| Formula | Space group | Theory | Theoretical VBM–CBM gap [eV] | measured |
|---|---|---|---|---|
| PuIr3B2 | P6/mmm | DFT-r2SCAN | 0.0 | - |
| Ba6ZrO8 | Fm-3m | DFT-HSE06 | 4.0 | - |
| Ga5As3Te3 | Cm | DFT-HSE06 | 0.9 | - |
| Th2N2S | P-3m1 | DFT-r2SCAN | 1.7 | - |
| Sr3Ga2O6 | R-3 | DD-r²SCANH with spin-orbit coupling | 6.0 | - |
| Ba3Ca2Si2N6 | C2/c | DFT-HSE06 | 2.6 | - |
| yavapaiite-type BaSn(PO4)2 | - | DD-r²SCANH with spin-orbit coupling | 8.2 | optical gap 3.65 eV (UV absorption edge, UV-Vis absorption) |
| CaYO(BO3) | Pnma | DFT-HSE06 | 6.1 | - |